DFT results

Crystal  Symmetry  System  Theory  Remark  Result
β-silicon nitride  P63/m, No. 176  boron–carbon complex (B_Si–C_N), charge +1, C1 symmetry, local vibrational mode: the highest of 3  HSE06 at r²SCAN's lattice  may lie within the host's longitudinal optical band  harmonic frequency ω 1178 cm^-1
N on O's site in amorphous In-Zn oxide (In:Zn = 2:1)  -  at an O site originally bonded to In at 2.09 Å, In at 2.22 Å, In at 2.25 Å, Zn at 2.47 Å  DD-PBE0  a learned potential made the glass; not checked against measurements, and a related check on crystals missed; one site in one model; includes a lasting rearrangement of the glass  trap depth Ec − Et (+/−) 0.23 eV; trap level Et − Ev (+/−) 2.29 eV
α-alumina  -  copper replacing aluminum, charge -1, spin 1/2, about C1 symmetry, nucleus: O with 3 Al at 1.80 to 1.92 Å and 1 Cu at 2.16 Å, 2.16 Å from the atom with the most spin  DFT-HSE06  -  ¹⁷O principal hyperfine coupling constant (smallest in magnitude) -3.43 MHz; ¹⁷O HFC principal value Aii (second largest in magnitude) -3.54 MHz; largest-magnitude principal value of the ¹⁷O hyperfine tensor -14.5 MHz; A_iso^core(¹⁷O) 2.32 MHz
bare (100) face of TiN  -  MoOF4 adsorbed on a full inhibitor layer of acetylacetone (enol) (bound by Hacac → C5H7O2* + ½ H2; 3.4 per nm²), lateral cell area 1.78 nm², under 10 Pa of gas  transition-state theory on optB88-vdW//r²SCAN+rVV10  not checked against measurements; each molecule is taken to wait as the bound ion; its electronic state is in doubt; the adsorbed precursor is ionized, so this holds only at about one per cell; with estimated vibrations  common logarithm of the fraction of sites occupied by the intact molecule at equilibrium at 400 °C, disregarding reactions -0.5
bare Ru(0001)  -  intact adsorbed GaEt3, coverage 0.99 per nm²  r²SCAN on r²SCAN+rVV10 geometries  at best metastable, as a reacted form is lower  surface work function in the presence of the adsorbate 4.03 eV
hydroxylated bixbyite In2O3 (111) slab, 3.4 bridging OH per nm², 0.6 OH per nm² replaced by Cl  -  reaction OH(surface) + 1/2 Cl2(g) → Cl(surface) + 1/2 O2(g) + 1/2 H2(g), simulation cell with a 1.78 nm² cross-section parallel to the surface  HSE06//r²SCAN+rVV10  not checked against measurements  mean energy of reaction for building up this coverage from zero 0.59 eV
gaseous CF2⁻  -  doublet, anion of: difluorocarbene  ωB97X-D3(BJ)  -  Hirshfeld charge on C -0.47 e; Hirshfeld atomic charge of each F -0.27 e; C Hirshfeld spin population 0.81; Hirshfeld spin density on each fluorine atom 0.09
GaN (wurtzite)  -  biaxially strained (+1%) (0001) film, coherent polarization reversal through the layered hexagonal phase  HSE06 on r²SCAN+rVV10 geometries  not checked against measurements  activation barrier for ferroelectric switching 536.4 meV per formula unit
4H-silicon carbide  -  silver replacing silicon, at the h site of Si, total magnetic moment 1 μ_B for q = -2 and 0 μ_B for q = -3, metastable configuration for q = -3  DFT-HSE06  such energies were too low in their lab check  vertical photoluminescence energy for electron capture at charge -2 0.35 eV; vertical absorption energy for exciting an electron from the defect at charge -3 to the conduction band 0.88 eV; vertical PL energy, valence band hole captured by the defect at q = -3 2.26 eV; vertical absorption energy for exciting a valence band electron to the defect at charge -2 2.79 eV
reaction cyclo[CH2CH2CHCHCH]* → CpH* + H* on Ni-terminated δ-Ni2Si(100) (axes b < a < c)  -  -  harmonic transition-state theory on r²SCAN+rVV10//rev-vdW-DF2  the same calculation in rev-vdW-DF2 missed its lab check on barriers  log10(kf/s⁻¹) at 200 °C 13.0; log10(kf/s⁻¹) at 300 °C 12.9; log10(kf/s⁻¹) at 400 °C 12.9; base-10 logarithm of the per-site reverse rate constant in s⁻¹ at 300 °C and unit coverages 8.7
gaseous OsMe4⁻  -  doublet, anion of: tetramethylosmium  B2GP-PLYP-D3(BJ)//ωB97X-D3(BJ)  -  electronic energy of the quartet relative to the doublet 0.42 eV
ordered Hf0.5Zr0.5O2  Cmmm, No. 65  interstitial chromium atom  DD-RSH-CAM  a lower state may be missing; less sure for a partly filled d or f shell; this method missed its lab check  trap level Et − Ev (4+/3+) 0.76 eV; trap depth Ec − Et (4+/3+) 5.69 eV; trap level Et − Ev (3+/2+) 4.32 eV; trap depth Ec − Et (3+/2+) 2.13 eV; trap level Et − Ev (2+/+) 5.46 eV; trap depth Ec − Et (2+/+) 0.99 eV
atomic F adsorbed on α-cristobalite SiO2(101) with 4.9 Cl per nm²  -  coverage 0.61 per nm²  r²SCAN+rVV10  at best metastable, as a reacted form is lower in r2SCAN+rVV10  shortest F-Cl bond length between adsorbate and surface 2.19 Å
the gas-phase reaction RuF2 → RuF + F  -  -  a collision-limit estimate on r²SCAN-D4//PBE0-D3(BJ)  not checked against measurements; spin-orbit coupling is treated only roughly  common logarithm of an upper bound on the high-pressure-limit rate constant in s⁻¹ at 200 °C -42.9; common logarithm of an upper bound on the high-pressure-limit rate constant in s⁻¹ at 300 °C -32.5; common logarithm of an upper bound on the high-pressure-limit rate constant in s⁻¹ at 400 °C -25.2
hydroxylated anatase TiO2(001) surface (4.7 terminal OH/nm²)  -  Hf atom (in C8H25HfN4; bonded to 4 N, and to 2 O of the surface) of reacted Hf(NMe2)4 (turned into C8H25HfN4 (with H from the slab, on O and Ti)), areal coverage of 0.78 per square nanometer  HSE06 ΔSCF on r²SCAN+rVV10 geometries  its lab check passed, but had no case like this; the real surface's full reconstruction is left out; its calibration, in a metal, may not carry over; other products may be lower; less sure for a transition metal in a compound  Hf 4f7/2 BE (vs. E_vac of the adsorbate-free surface, one-point calibration to experiment) 21.43 eV
vacuum-separated ZrO2 (100) slab containing 6 cation layers and constructed from the monoclinic structure (space group P21/c)  -  1 O replaced by 2 Cl apiece on each surface per 28 Å² cell  one-shot HSE06 on r²SCAN+rVV10 orbitals and geometries  this method missed its lab check; the k-mesh can miss a band edge  bulk-referenced ionization potential (average of the two surfaces) 9.64 eV
product complex of the gas-phase ligand exchange Ti(N(CH3)2)4 + Si2H6 → TiH(N(CH3)2)3 + CH3N(CH3)SiH2SiH3  -  spin singlet  PW6B95-D3(BJ)//ωB97X-D3(BJ)  not checked against measurements  H_rel (298 K, separated reactants as zero) 15.2 kJ/mol
amorphous InGaZnO4 (cooled at 3 K/ps)  -  Zn atom (neighbours O at 1.96, 2.00, 2.06 and 2.22 Å; H at 1.74 Å; nearest metal In at 2.86 Å; 1.74 Å from the defect) at an O vacancy holding one H (charge -1; as H on metal; the missing O was bonded to 2 Ga and 1 Zn; nearest metals Zn at 1.4 Å, Ga at 1.4 Å, Ga at 2.0 Å, Zn at 3.4 Å and Zn at 3.7 Å)  HSE06 on r²SCAN geometries  such values missed their lab check; a learned potential made the glass; it may ionize in a larger cell; metals trap two of the electrons, and in HSE06 such forms are almost never as stable as charge +1  zinc-67 quadrupolar coupling C_Q 32.8 MHz; ηQ 0.15
CHCHCHCHCHCHO adsorbed on the Rh (111) facet  -  -  rev-vdW-DF2  -  adsorbate net charge from Bader charge analysis -0.69 e; Δφ on adsorption at 1.01 nm² per adsorbate -0.92 eV; highest-frequency harmonic mode of the adsorbate 3054 cm^-1
H⁻ + RuH(CO)3⁺ ion-pair channel of gas-phase RuH2(CO)3 under electron impact  -  -  ωB97M-V//ωB97X-D3(BJ)  not checked against measurements  thermochemical threshold at 0 K 9.31 eV
the aqueous cleavage of the Si-N bond of Si(NHSiH3)(OH)2-NHSiH3 (a cluster model of silicon nitride) by acid hydrolysis with H3O⁺  -  3 further explicit waters, etchant at 1 mol/L, associative path  ωB97M-V/C-PCM//B3LYP-D4  this method missed its lab check; the change with temperature is unreliable; ωB97M-V's Si-N barriers are far below those from measured etch rates  log₁₀(k_TST/s⁻¹) per bond (80 °C, [etchant] = 1 M) 3.8; log₁₀(k_TST/s⁻¹) per bond (160 °C, [etchant] = 1 M) 3.3
aluminum on the nitrogen site in freestanding monolayer h-BN  -  -  DFT-HSE06  the same atoms are lower as another defect; the conduction band edge is a weakly bound state; such values missed their lab check  trap depth Ec − Et (+/0) 4.23 eV; trap depth Ec − Et (0/−) 1.20 eV
the reaction MoO(NH)Cl3* + H* → MoO(NH)Cl2* + HCl* on Mo/N-terminated β-Mo2N(001)  -  -  rev-vdW-DF2  this method missed its lab check; a much lower path may exist; only an estimate, as no saddle converged  energy barrier measured from the isolated adsorbed reactants 1.81 eV
gaseous NbOCl2  -  name: dichlorooxoniobium  CCSD(T)//ωB97X-D3(BJ)  not checked against measurements; a ground state's spin is unsure  adiabatic electron affinity (AEA) 2.07 eV; vertical photodetachment energy of the anion 2.32 eV
two-atom system of uncharged Ge and Y in free space  -  lowest electronic state found, relative to the separated-atom limit  scalar-relativistic PBE0  not checked against measurements  energy relative to the separated atoms at R = 1.3 Å 42.96 eV; energy relative to the separated atoms at R = 1.4 Å 28.05 eV; energy relative to the separated atoms at R = 1.5 Å 18.13 eV; energy relative to the separated atoms at R = 1.6 Å 11.49 eV; energy relative to the separated atoms at R = 1.8 Å 3.889 eV; energy relative to the separated atoms at R = 2 Å 0.271 eV
CH2CCH* ⟶ CH2C* + CH* dissociation on the mixed Ru/Si-terminated (110) facet of RuSi (CsCl type)  -  -  harmonic transition-state theory on r²SCAN+rVV10//rev-vdW-DF2  the same calculation in rev-vdW-DF2 missed its lab check on barriers  log10(kf/s⁻¹) at 200 °C 3.8; log10(kf/s⁻¹) at 300 °C 5.5; log10(kf/s⁻¹) at 400 °C 6.7; base-10 logarithm of the per-site reverse rate constant in s⁻¹ at 300 °C and unit coverages 5.0
Σ11 (110) twist grain boundary in bcc Mo  -  -  r²SCAN + Landauer transport  this method missed its lab check  ASR (area-specific resistance) 1.03 fΩ m²; average probability of electron reflection 54.3 %; Landauer conductance per unit area 0.5290 ×10¹⁵ S/m²
Si0.5Ge0.5(100)-(2×1), with one Cl on each dimer atom  -  etch step (*Ge)(*Si)SiCl2 + Cl2(g) → (*Si)SiCl3 + *GeCl (Cl2 breaking the Si-Ge back bond; once the site has reacted with 1 Cl2), 1.22 nm² cell  r²SCAN+rVV10  includes the strain of a crowded layer; one random arrangement of the alloy  change in zero-point energy on adsorption, before reaction 0.01 eV; zero-point energy correction to the reaction energy, from separated reactants to product 0.04 eV
Mg-substituted wurtzite ZnO (8.33% cation-site substitution)  -  0 GPa, Zn44Mg4O48 quasirandom supercell, single configuration  r²SCAN+rVV10  -  ECN of Zn 4.0; mean Zn bond length 1.968 Å; ECN of Mg 4.0; mean Mg bond length 1.958 Å; ECN of O 4.0; mean O bond length 1.967 Å
reaction Co(iPr-amd)* + H* → Co* + HiPr-amd* on Co/Si-terminated CoSi(100)  -  HiPr-amd: N,N'-diisopropylacetamidine, iPr-amd: N,N'-diisopropylacetamidinate  harmonic transition-state theory on rev-vdW-DF2  this method missed its lab check on barriers; only an estimate, as no saddle converged  log10 of the forward rate constant in s⁻¹ at 200 °C, per site at unit coverages -7.3; log10 of the forward rate constant in s⁻¹ at 300 °C, per site at unit coverages -3.5; log10 of the forward rate constant in s⁻¹ at 400 °C, per site at unit coverages -0.9; base-10 logarithm of the per-site reverse rate constant in s⁻¹ at 300 °C and unit coverages 3.4
La,Nb-codoped polar orthorhombic ZrO2 (Pca2₁) with 6.25% La and 6.25% Nb on the cation sites  -  (001) epitaxial film, 0% biaxial strain, alloy modeled by one Zr28La2Nb2O64 SQS  DFT (LDA)  not checked against measurements  lattice constant a 5.231 Å; b 5.052 Å; unit-cell dimension along the c axis 5.065 Å
Mg-substituted polar orthorhombic ZrO2 with Mg on 3.12% of cation sites and 1.56% of the O sites vacant to compensate it  -  (111)-oriented film at -1% epitaxial strain, biaxial, one Zr31MgO63 special quasirandom structure, uniform switching through the t-phase  r²SCAN+rVV10  -  volume per cation at the transition state 33.62 Å^3; calculated electronic band gap (at the transition state) 4.2 eV